We ran PBEsol on K2LiSb (space group Cmcm) and found that its energy of formation is -0.47 eV/atom.